Computed values

With r2SCAN+rVV10, we obtain for a free-standing (111) film of 5 cation layers cut from polar orthorhombic (Pca21) ZrO2 (polar axis c, with 4 × (O replaced by 2 F) on each face per 46 Å² cell) (remark: not checked against measurements) an effective CN in cation plane 1, counted from the surface toward which the polarization points of 6.7, an effective CN in cation plane 2, counted from the surface toward which the polarization points of 6.5, an effective CN in cation plane 3, counted from the surface toward which the polarization points of 6.4, an effective CN in cation plane 4, counted from the surface toward which the polarization points of 6.2 and an effective CN in cation plane 5, counted from the surface toward which the polarization points of 6.6. Calculations on a single O vacancy in the near-interface region of an amorphous Al₂O₃/(2̄01)-oriented β-Ga₂O₃ structure (6.0 Å into the β-Ga2O3 from interface 1, total charge +1, reaction: H in the O vacancy → the vacancy + H on a nearby anion) with r2SCAN meta-GGA (remark: one path at one site in one model; not checked against measurements) yield a forward energy barrier of 1.80 eV, a back-reaction barrier, E_b,rev of 0.66 eV and a ΔE = E_final − E_initial of 1.14 eV. Calculations on the reaction N-H* + Mo(cht)(CO)3 → N-Mo(CO)3(cht·H)* (Mo(cht)(CO)3 = tricarbonyl(cycloheptatriene)molybdenum) on AlN(0001) slab in which three of every four top aluminum atoms carry NH₂ and the fourth carries NH₃ (1.00 nm² surface unit cell, gas-phase pressure of 10 Pa) with transition-state theory on optB88-vdW//r2SCAN+rVV10 (remark: r2SCAN+rVV10 missed its lab check on sticking probabilities; the polar slab has an unscreened field; the product can fall back, so it assumes a further step that takes 1 s; with estimated vibrations) yield a log10 of the site-normalised net rate (s⁻¹) at 150 °C, parallel reactions not considered of -26.5, a log10 of the site-normalised net rate (s⁻¹) at 250 °C, parallel reactions not considered of -24.1, a log10 of the site-normalised net rate (s⁻¹) at 350 °C, parallel reactions not considered of -22.5 and a log10 of the site-normalised net rate (s⁻¹) at 450 °C, parallel reactions not considered of -21.3. Calculations on CaF2-type platinum dialuminide (structure optimized with r2SCAN) with HSE06 hybrid DFT yield a ballistic-limit conductance per cross-sectional area, current crossing the (001) plane of 0.930 ×10¹⁵ S/m², a ballistic-limit conductance per cross-sectional area, current crossing the (110) plane of 0.901 ×10¹⁵ S/m² and a ballistic-limit conductance per cross-sectional area, current crossing the (111) plane of 0.934 ×10¹⁵ S/m². With ωB97X-D3(BJ), we obtain for gaseous Mo(NH2)4 (name: tetraamidomolybdenum) a molybdenum–nitrogen distance (centre to ligand) of 1.929 Å, a N-Mo-N bond angle (min.) of 108 deg and a widest N–Mo–N angle of 112 deg. Calculations on an O atom (bonded to 2 In and 1 Zn; 2.88 Å from the defect) at interstitial H (charge -1; as H on metal; nearest metals In at 1.8 Å, Zn at 2.1 Å, In at 2.8 Å, Ga at 3.1 Å and Zn at 3.3 Å) in amorphous InGaZnO₄ quenched at 270 K/ps with r2SCAN meta-GGA (remark: such values missed their lab check; a learned potential made the glass; usually not the lowest form at this charge; includes a lasting rearrangement of the glass) yield a NQCC C_Q for ¹⁷O of 4.96 MHz and an electric field gradient asymmetry parameter of 0.23. With harmonic transition-state theory on optB88-vdW//rev-vdW-DF2, we obtain for *PF₂O → *PF₂ + *O over Co(0001) (remark: the same calculation in rev-vdW-DF2 missed its lab check on barriers) a base-10 logarithm of the forward reaction rate constant in s⁻¹ at 200 °C of 1.1, a base-10 logarithm of the forward reaction rate constant in s⁻¹ at 300 °C of 3.1, a base-10 logarithm of the forward reaction rate constant in s⁻¹ at 400 °C of 4.5 and a log10 of the reverse rate constant in s⁻¹ at 300 °C, per site at unit coverages of 4.3. With HSE06 ΔSCF on r2SCAN+rVV10 geometries, we obtain for a Cl atom (bonded to Si of the surface) of reacted Si2Cl6 (split into Cl5Si2 (on Si) and Cl (on Si)) on bare Si(100), with buckled dimers (p(2×2)) (coverage 0.85 per nm²) (remark: its lab check passed, but had no case like this; other products may be lower) a binding energy E_b of the chlorine 2p3/2 level with respect to the vacuum level of the surface without adsorbates (calibrated to one measured line) of 203.97 eV. Calculations on the etch step (*Si)2SiF2 + HF(g) + H2O(g) → (*Si)SiF3 + *SiH + H2O(g) (HF breaking the Si-Si back bond, with H2O as the proton's relay; once the site has reacted with 1 HF) on Si0.5Ge0.5(100)-(2×1), with one H on each dimer atom (at the Si that starts bonded to F at 1.60, F at 1.61, Si at 2.34 and Si at 2.35 Å, whose 2.35 Å bond breaks, 1.22 nm² cell) with rev-vdW-DF2//r2SCAN+rVV10 (remark: not checked against measurements; one random arrangement of the alloy) yield an E(slab with both reactants co-adsorbed) − E(slab) − ΣE(isolated molecules) of -0.81 eV, a ΔE (separated reactants → separated products) of -1.10 eV, an energy change on forming the adsorbed products from the separated reactants of -1.23 eV and an energy required to desorb the volatile reaction product of 0.13 eV. Calculations on indium phosphide (space group F4̄3m, #216) (under uniaxial compression along [110], all other stress components relaxed) with r2SCAN meta-GGA (remark: past the first instability in r2SCAN) yield an ε_trans (⊥ load, ⊥ [001]) at ε_axial = −14% of 0.6 %, an ε_trans (⊥ load, ⊥ [001]) at ε_axial = −16% of 0.8 %, an ε_trans (⊥ load, ⊥ [001]) at ε_axial = −18% of 1.1 %, an ε_trans (⊥ load, ⊥ [001]) at ε_axial = −19% of 2.1 %, an ε_trans (⊥ load, ⊥ [001]) at ε_axial = −20% of 3.5 % and an ε_trans (⊥ load, ⊥ [001]) at ε_axial = −20.5% of 4.3 %. With ωB97X-D3(BJ), we obtain for gaseous VO2Br⁻ (doublet, anion of: bromodioxovanadium) an ω_harm (mode 1 of 6, numbered by increasing wavenumber) of 114 cm-1, an ω_harm (mode 2 of 6, numbered by increasing wavenumber) of 142 cm-1, an ω_harm (mode 3 of 6, numbered by increasing wavenumber) of 216 cm-1, an ω_harm (mode 4 of 6, numbered by increasing wavenumber) of 376 cm-1, an ω_harm (mode 5 of 6, numbered by increasing wavenumber) of 988 cm-1 and an ω_harm (mode 6 of 6, numbered by increasing wavenumber) of 1021 cm-1. Calculations on the reaction Ru(C6H6)* → Ru(cyclo[CCHCHCHCHCH])* + H* on Ru/Si-terminated CsCl-type RuSi(110) with optB88-vdW//rev-vdW-DF2 (remark: this method puts whole depositions too far uphill) yield a reaction energy for separately adsorbed reactants and products of 1.44 eV. With detailed balance with unit sticking on rev-vdW-DF2, we obtain for SiH₂Cl₂ adsorbed on the (010) surface of ScSi with mixed Sc/Si termination (lattice parameters c < a < b) (remark: this method missed its lab check on binding energies; some starts fell apart, so it may be short-lived) a log10(k_des/s⁻¹) at 200 °C of -8.4, a log10(k_des/s⁻¹) at 300 °C of -4.3 and a log10(k_des/s⁻¹) at 400 °C of -1.3. Calculations on the aqueous conversion of [Si(H2SiO4)(H3SiO4)(OH)2]⁻ (tetrahedral, singlet, ligand bound by 2 O, protonated at O ×5) to [Si(H3SiO4)2(OH)3]⁻ (trigonal bipyramidal, singlet, ligand bound by 2 O, protonated at O ×6) (balanced by liquid water; ligand, in any protonation state: silicate) with LC-ωPBE-D3(BJ)/SMD//B3LYP-D4 with no outer waters (remark: not checked against measurements) yield a change in standard Gibbs free energy at 25 °C of 36.5 kJ/mol. Calculations on a single Cu adatom on monolayer MoTe2 with transition-state theory on r2SCAN+rVV10 (remark: this method missed its lab check on barriers) yield a single-path hopping rate in the most favourable direction at 25 °C of 1.8e+06 s⁻¹, a single-path hopping rate in the most favourable direction at 100 °C of 3.7e+07 s⁻¹, a single-path hopping rate in the most favourable direction at 250 °C of 1.2e+09 s⁻¹ and a single-path hopping rate in the most favourable direction at 400 °C of 7.8e+09 s⁻¹. With r2SCAN meta-GGA, we obtain for the Σ51 (551)[1-10] symmetric tilt grain boundary in bcc Mo a largest interstitial site radius, taken to the nearest atomic centre rather than the atom's surface of 2.09 Å. With HSE06 hybrid DFT, we obtain for the O vacancy (V_O) in α-alumina (space group R3̄c, #167) (overall spin moment 1 μB when the defect charge is -1, 0 μB when it is -2) (remark: one charge is never the lowest (negative U); such values missed their lab check) a FWHM at 0 K of the luminescence from hole capture by a centre of charge -2 of 0.71 eV. Calculations on the third intermediate in the aqueous cleavage of the Si-O bond of SiF3-OSi(OSiH3)3 (a cluster model of SiO2) by F⁻ (3 further explicit waters, etchant at 1 mol/L, associative path; at this point: adduct) with B3LYP-D4/C-PCM yield an interatomic distance r(Si-O) for the bond to the departing group of 1.990 Å. Calculations on the B–C complex (B_Si–C_Si) in β-silicon nitride (charge 0, C1 symmetry, local vibrational mode: the 5th highest of 5, in a phonon gap) with r2SCAN meta-GGA (remark: may lie within the host's longitudinal optical band) yield a fraction of the mode's kinetic energy on one N atom 1.57 Å from the defect B atom of 0.02, a fraction of the mode's kinetic energy on one N atom 1.58 Å from the defect B atom of 0.02 and an angle between the c axis and the displacement of the defect B atom of 83 deg. Calculations on Ta(HCl)(NH₂)* decomposition to Ta(NH₂)* and HCl* over the N-terminated (101̄1) facet of epsilon-TaN with harmonic transition-state theory on r2SCAN+rVV10//rev-vdW-DF2 (remark: the same calculation in rev-vdW-DF2 missed its lab check on barriers; freeing the products takes more than this barrier; the barrier may be far too high, as the path may not begin at the reactant's lowest pose; a reactant or product has no intact minimum; further bonds break past the saddle) yield a base-10 logarithm of the forward reaction rate constant in s⁻¹ at 200 °C of 7.4, a base-10 logarithm of the forward reaction rate constant in s⁻¹ at 300 °C of 8.2 and a base-10 logarithm of the forward reaction rate constant in s⁻¹ at 400 °C of 8.8. With r2SCAN+rVV10+SOC, we obtain for Cl substituting for S in an isolated 2H-MoS₂ monolayer biaxially stretched by 4% (remark: depends on the cell's size; a carrier spreads over the cell; such values missed their lab check) a donor level (+/0) above E_v of 0.45 eV, a donor level (+/0) below E_c of 0.43 eV and an ε(+1/0) − E_vac of -5.45 eV. With r2SCAN on PBEsol geometries, we obtain for a random distribution of tungsten vacancies in tungsten carbide (space group P6̄m2, #187) (24% of W sites, equivalent to 11.8 per 100 total lattice sites) (remark: some light atoms bonded to each other; not fully relaxed) a Fermi-level DOS per atom of 0.29 states/(eV atom). With HSE06-D3(BJ)//r2SCAN+rVV10, we obtain for the ligand transfer F* + AlCl(CH3)2 → CH3* + AlFCl(CH3), which hands CH3 to a top Hf atom (originally bonded to 5 F and 3 O; already with 2 CH3 in place of as many F) on fluorinated monoclinic HfO2(-111), with 18.3 F per nm² (1.31 nm² cell) (remark: not checked against measurements; the starting surface has a lower form; the surface is metastable, as it has a lower form) an adsorption energy of the unreacted molecule (negative = exothermic) of -1.48 eV. With transition-state theory on rev-vdW-DF2//r2SCAN+rVV10, we obtain for the reaction MoCl5 → MoCl4* + Cl* at a full inhibitor layer of 3-hexyne (bound by hexyne + H* → C6H11*; 2.7 per nm²), less one molecule per cell, on amorphous TiO₂ film surface with an areal OH density of 4.1/nm² (1.46 nm² surface unit cell, gas-phase pressure of 10 Pa) (remark: not checked against measurements; an unconfirmed saddle; one patch of a glass that a learned potential made; with estimated vibrations) a log10 of the rate constant from the adsorbed state in s⁻¹ at 400 °C of 8.2.